Calculated properties

At the r2SCAN on HSE06 geometries level, a native Ge interstitial in germanium (at the measured lattice, charge +1, spin 1/2, about Cs symmetry, nucleus: Ge with 6 Ge at 2.47 to 2.88 Å, part of the defect, 2.49 Å from the atom with the most spin) (remark: this charge is never the stable one) shows a N↑ − N↓ in the atom's Voronoi cell of 0.056 electrons.
At the optB88-vdW//rev-vdW-DF2 level, MoO2Br* → MoO2* + Br* on the Si-terminated tetragonal MoSi2(112) surface (remark: this method puts whole depositions too far uphill; the surface itself rearranges) shows a reaction energy E_rxn, non-interacting separate adsorbates of -0.18 eV.
At the transition-state theory on r2SCAN+rVV10 level, the reaction O-[C3H9Si]* + Ru(EtCp)(dmpd) → O-Ru(EtCp)* + [C3H9Si]dmpd (Ru(EtCp)(dmpd) = (2,4-dimethylpentadienyl)(ethylcyclopentadienyl)ruthenium) at a full inhibitor layer of (dimethylamino)trimethylsilane (bound by SiMe3(NMe2) + H* → SiC3H9* + C2H7N; 2.8 per nm²), less one molecule per cell, on amorphous SiO2 with 4.1 OH per nm² (1.45 nm² cell, gas at 10 Pa) (remark: not checked against measurements; a higher saddle may lie on the way; from a constrained structure, not a true saddle; one patch of a glass that a learned potential made; the separated products may be too high; the slab has a lower form; with estimated vibrations) shows a log10 of the net rate per site in s⁻¹ at 150 °C, ignoring competing reactions of -32.4, a log10 of the net rate per site in s⁻¹ at 250 °C, ignoring competing reactions of -25.7 and a log10 of the net rate per site in s⁻¹ at 350 °C, ignoring competing reactions of -21.2.
According to r2SCAN with HSE06 band edges, a F-on-P substitution in zinc-blende aluminium phosphide (remark: a charge may not be stable) has a zero-phonon transition energy for hole capture by the q = +1 defect of 1.19 eV, a reorganization energy for hole capture by the q = +1 defect of 0.58 eV, an average phonon energy for hole capture in charge state +1 of 32 meV, a Huang–Rhys factor S (lower bound, hole capture, q = +1) of 18.0, a classical hole capture barrier from the configuration coordinate diagram (initial charge +1) of 0.16 eV and a 300 K emission peak width (FWHM) for capture of a VBM hole by the +1 charge state of 0.43 eV.
According to detailed balance with unit sticking on RPBE//rev-vdW-DF2, CH2CHCCH/Ru(10-11) (remark: the same calculation in rev-vdW-DF2 missed its lab check on binding energies) has a log10(k_des/s⁻¹) at 200 °C of -10.8, a log10(k_des/s⁻¹) at 300 °C of -5.6 and a log10(k_des/s⁻¹) at 400 °C of -2.0.
At the rev-vdW-DF2 level, SiI4/C54-TiSi2(001), clean surface (coverage 0.64 per nm², reacted: split into Si (on Si and Ti) and 4 × I (on Ti), 4 I-Si bonds opened) (remark: not checked against measurements; the thin slab distorts; the surface is metastable, as it has a lower form; other products may be lower) shows a reactive adsorption energy relative to the gas-phase molecule (negative = exothermic) of -6.35 eV.
At the r2SCAN ΔSCF on r2SCAN+rVV10 geometries level, a surface Cu atom (bonded to 9 Cu, and to Si of the adsorbate; level with the adsorbate-free surface's top heavy atom; Cu-Cu 2.49 to 2.59 Å, Cu-adsorbate Si 2.36 Å; one of 2 alike) beside reacted Si2H6 (split into 2 × SiH3 (on Cu)) on clean (111) surface of copper (surface coverage 1.14 nm⁻²) (remark: its lab check passed, but had no case like this; other products may be lower) shows a Cu 2p3/2 core-level binding energy (CLBE, Fermi-level reference, aligned to one measured peak) of 932.98 eV, a copper 2p3/2 core-electron binding energy shift (ΔCEBE) from the same level in the substrate of 0.17 eV, an initial-state component of the Cu 2p3/2 binding energy shift with respect to the substrate line of 0.24 eV and a final-state (screening) contribution to the Cu 2p3/2 binding energy shift from the substrate line of -0.07 eV.
According to r2SCAN+rVV10, t-ZrO2 (space group P42/nmc) with 6.25% Sn on cation sites and 3.12% uncompensated V_O per O site (relaxed lattice parameters and positions (zero stress), one Zr30Sn2O62 SQS, no configurational averaging) (remark: not checked against measurements) has a shortest pseudocubic lattice parameter of 5.088 Å, a length of the middle pseudocubic axis of 5.089 Å and a longest pseudocubic axis of 5.209 Å.
According to ωB97M-V//r2SCAN+rVV10, the reaction O-[C5H13O2Si]* + Hf(OtBu)4 → O-Hf(OtBu)3* + [C5H13O2Si]OtBu* (Hf(OtBu)4 = tetrakis(tert-butoxo)hafnium) at a full inhibitor layer of trimethoxy(propyl)silane (bound by Si(nPr)(OMe)3 + H* → SiC5H13O2* + CH4O; 2.5 per nm²), less one molecule per cell, on amorphous HfO2 with 6.7 OH per 100 Å² of surface (cell footprint 1.19 nm²) (remark: not checked against measurements; an unconfirmed saddle; one patch of a glass that a learned potential made) has a transition-state energy relative to the separated reactants of 0.11 eV.
According to optB88-vdW//r2SCAN+rVV10, the reaction [C2H5O]* + Hf(MeCp)2Me(OMe) → Me* + [C2H5O]Hf(MeCp)2(OMe) (Hf(MeCp)2Me(OMe) = methoxo(methyl)bis(methylcyclopentadienyl)hafnium) at a full inhibitor layer of ethanol (bound by EtOH → C2H5O* + ½ H2; 6.7 per nm²) on bare tungsten(110) (cell footprint 1.48 nm²) (remark: not checked against measurements; the separated products may be too high) has a ΔE, separated reactants → separated products of 0.22 eV.
According to r2SCAN+rVV10, wurtzite-structure AlN with 25% of its cation sites occupied by Y (relaxed lattice parameters and positions (zero stress), one Al36Y12N48 SQS, no configurational averaging) has a unit-cell volume per cation site of 23.90 Å³, a lattice parameter ratio c/a of 1.559 and a mean dimensionless internal parameter, u of 0.3901.
At the PBE0-D3(BJ)//ωB97X-D3(BJ) level, gaseous MoCl(CO) (name: carbonylchloromolybdenum) (remark: not checked against measurements) shows an IE_v of 8.52 eV, an adiabatic IP of 8.08 eV, an adiabatic electron affinity Eea of 1.44 eV and an anion vertical electron detachment energy (VEDE) of 1.76 eV.
According to binary-encounter-Bethe (BEB) theory on Hartree-Fock orbitals with an ωB97M-V threshold, gaseous c-C4H3F5 (name: 1,1,2,2,3-pentafluorocyclobutane) has a peak electron-impact TICS of 11.2 Å².
According to RPBE on rescaled r2SCAN geometries, one chlorine atom introduced into the amorphous MoN structure (in one cell, at the highest saddle of the easiest endless path, with nearby atoms Mo 2.24, Mo 2.32, Mo 2.41, Mo 2.43, N 2.44, N 2.47, N 2.56 Å away, without zero-point energy) (remark: not checked against measurements; a site's energy may be too low, if the glass itself settled; a most stable site has a host atom moved to another place, and a lower one may have been missed; for H in metallic glasses such barriers are mostly above the measured ones; a learned potential made the glass) has an Ea for diffusion of 4.12 eV.
At the r2SCAN with a full core hole level, an O atom (neighbours Zn at 2.05 Å (which has 4 O), In at 2.07 Å (6 O), In at 2.12 Å (6 O)) in amorphous InGaZnO_x (In/Ga/Zn molar ratio 4/1/1) (melt-quench model no. 4, without defects, 1 eV smearing, energy calibration from the experimental ZnO peak position) (remark: such values missed their lab check; a learned potential made the glass) shows an oxygen K-edge photoabsorption onset (defined by σ reaching 0.25 Mb) of 531.44 eV, an O K-edge XAS intensity-weighted average energy (IWAE, 528–548 eV) of 538.17 eV, an O K-edge NEXAFS peak position (1st of 3) of 533.2 eV, an O K-edge photoabsorption peak location (no. 2 of 3) of 538.0 eV and an O K-edge absorption peak energy (3rd of 3 peaks) of 541.9 eV.
At the r2SCAN level, a W-on-In substitution in indium gallium zinc oxide (space group No. 10) (with an ordered cation distribution, In sublattice site surrounded by 6 O at 2.19 Å on average, net spin moment 1 μB when the charge is +2 and 2 μB when it is +1) (remark: one charge would lose its carrier to a band; from an extrapolated curve; such values missed their lab check) shows a Franck–Condon energy EFC in final charge state +1, from the ground-state geometry of initial charge state +2 of 0.74 eV and a Huang–Rhys factor on the q = +1 potential energy surface, starting from the q = +2 structure of 16.
At the LC-ωPBE-D3(BJ)/SMD//B3LYP-D4 level, SiF3(N(SiH3)2) + NH2OH → SiF3(ONH2) + SiH3(NHSiH3) (in water) (non-ionized species at 1 mol·L⁻¹ in pure water, solvent not modeled explicitly) (remark: checked against only a few measurements) shows a reaction Gibbs energy ΔrG at 25 °C of -12.8 kJ/mol.
According to r2SCAN, an O atom (bonded to 3 In and 1 Ga; 3.79 Å from the defect) at interstitial H (charge -1; as H on metal; nearest metals In at 1.8 Å, In at 1.9 Å, Ga at 2.7 Å, Ga at 3.2 Å and In at 3.4 Å) in amorphous InGaZnO_x (In/Ga/Zn molar ratio 2/2/1) (remark: such values missed their lab check; a learned potential made the glass; usually not the lowest form at this charge) has a nuclear quadrupole coupling constant C_Q of ¹⁷O of -3.27 MHz and an electric field gradient asymmetry parameter of 0.81.
According to ωB97M-V//ωB97X-D3(BJ), gaseous C3F6 (name: hexafluoropropene) has a C 2p weight in the hole orbital created by vertical ionization of 59 %, a F 2p weight in the hole orbital created by vertical ionization of 34 %, a residual weight of the vertically ionized orbital after projecting out the occupied free-atom shells of 7 % and an RMS radius of the orbital vacated by vertical ionization of 1.4 Å.
At the optB88-vdW//rev-vdW-DF2 level, the reaction N2H4* → NH2NH* + H* on Ir(111) precovered with 3.9 NH per nm² (1.03 nm² cell) (remark: not checked against measurements; the layer has a lower arrangement that the search missed; the search may have missed a lower arrangement of the layer) shows a reaction energy E_rxn, non-interacting separate adsorbates of 0.17 eV.
At the r2SCAN+rVV10 level, the reaction GeH3* → GeH2* + H* (decomposition of an adsorbed fragment; the group's H moves to a surface Si atom that is three or more bonds from its site, and its Ge atom bonds to a surface Si atom that is bonded to its site) at the two atoms of one dimer (Si-GeH3 and Si-H) on otherwise clean Si(001)-2×1, with one C atom in the nearest like top site that isn't bonded to the site (2.36 nm² cell) (remark: this method missed its lab check on barriers; a bare dimer is flat rather than buckled in some state; a higher saddle may lie on the way; a spin crossing wasn't calculated; a structure isn't fully relaxed) shows a reaction barrier of 0.71 eV and an energy barrier of the reverse step of 0.79 eV.
According to HSE06 ΔSCF, a Si atom (bonded to 4 Si at 2.35 to 2.36 Å; 6.4 Å into the Si from the Si/SiO2 interface at the channel's upper face) in a stack of HfO2/SiO2 gate stack on Si(110) (remark: atoms' shifts narrowly missed their lab check; one small model of the interface; the frozen core made Si's shifts 12% too large in test molecules) has an EB − ⟨EB⟩ for Si 2p (average taken inside the Si layer) of 0.00 eV.
According to r2SCAN, diffusion of the Al self-interstitial along the coincidence interface of RuAl(110) with Ti-terminated TiN(111) (13:21 surface unit cells, twist angle 11.3°, in-plane strain in TiN of 1.7% and -1.2%) (remark: this method missed its lab check; an idealized interface; the defect's lowest form includes an antisite, and might come apart; may depend on the cell's width) has a migration energy barrier in the [001] direction of 1.15 eV and a migration energy barrier in the [1-10] direction of 1.15 eV.
At the RPBE ΔSCF on r2SCAN+rVV10 geometries level, a surface Mo atom (bonded to 10 Mo, and to 2 Cl of the adsorbate; 0.1 Å above the adsorbate-free surface's top heavy atom) beside reacted InCl3 (split into In (on Mo) and 3 × Cl (on Mo)) on clean (110) surface of molybdenum (surface coverage 0.89 nm⁻²) (remark: its lab check passed, but had no case like this; other products may be lower) shows a Mo 3d5/2 core-level binding energy (CLBE, Fermi-level reference, aligned to one measured peak) of 227.81 eV and a molybdenum 3d5/2 core-electron binding energy shift (ΔCEBE) from the same level in the substrate of -0.08 eV.
At the PBEsol level, perovskite SrTiO3 with 1 Sr replaced by La and 1 Ti by Sc in a supercell of 8 formula units (one quasi-random cell, stress-free, space group R3, pseudocubic axes a ≤ b ≤ c) (remark: not checked against measurements; the cell is polar, so this may be a frozen ferroelectric's response; omits the quantum motion that keeps real SrTiO3 non-polar; includes local shifts around the defects) shows an ionic polarization P_ion (nominal charges) of 16.6 μC/cm².
According to ωB97M-V//ωB97X-D3(BJ), the gas-phase ion-pair formation e⁻ + GeMe3(acac) → GeMe2(acac)⁺ + CH3⁻ + e⁻ (acac: acetylacetonato) (remark: not checked against measurements) has a thermochemical threshold at 0 K of 7.53 eV.
According to r2SCAN, amorphous In_4Sn_1Zn_1O_x (remark: a learned potential made the glass; not checked against measurements) has a mean In-O bond distance of 2.189 Å, a mean Sn-O bond distance of 2.076 Å, a mean Zn-O bond distance of 2.045 Å, a mean number of nearest neighbours around In of 5.60, a mean number of nearest neighbours around Sn of 5.80 and a mean number of nearest neighbours around Zn of 4.48.
At the RPBE//rev-vdW-DF2 level, N,N'-dimethylacetamidinate on CoSi(100) with mixed Co–Si termination (1.56 nm² cell, Me-amd: N,N'-dimethylacetamidinate) (remark: not checked against measurements; a forced packing, past saturation) shows a coverage-dependent average formation energy per adsorbate, θ = 5.1 nm⁻², relative to CH4, NH3 and H2 in the gas phase of 7.66 eV.
At the rev-vdW-DF2 level, the reaction Al(N(CH3)2)2* + TaCl5* → Al(N(CH3)2)2Cl* + TaCl4* on Al-terminated Al3Ta(110) shows a transition-state Ta–Cl bond length for the bond being broken of 2.53 Å, an Al-Cl separation at the saddle point for the nascent bond of 3.66 Å, an absolute value of the transition-state imaginary frequency, frozen slab of 24 cm^-1, a Bader charge on the adsorbate in the transition state (net) of -2.55 e and a zero-point vibrational energy correction to the forward reaction barrier of 0.02 eV.
At the LAK + Landauer transport level, the RuAl(110)/H/RuAl(110) sandwich (CsCl-type RuAl, 7.9 H atoms per nm²) (bottom layer named first, in-plane close-packed directions parallel) (remark: the same calculation in r2SCAN missed its lab check on sharp joins of pure metals; an idealized interface) shows a specific resistance (resistance × area) of 0.280 fΩ m², a mean probability of electron backscattering at the interface of 27.5 % and a Landauer conductance per unit cross-sectional area of 0.9825 ×10¹⁵ S/m².
At the ωB97M(2)//PBE0-D3(BJ) level, the gas-phase reaction La(NiPr2)3 → LaH(NiPr2)2 + iPrN=CMe2 (remark: not checked against measurements) shows a reaction enthalpy at 298 K of 182.4 kJ/mol.
At the LDA level, wurtzite AlN with Li on 4.17% of the cation sites and Si on 8.33% of the cation sites (stress-free, one quasi-random Al42Si4Li2N48 cell) shows a static dielectric tensor component ε11 = ε22 at constant strain (3 ∥ c) of 8.22 and a static dielectric constant along c at fixed strain of 9.75.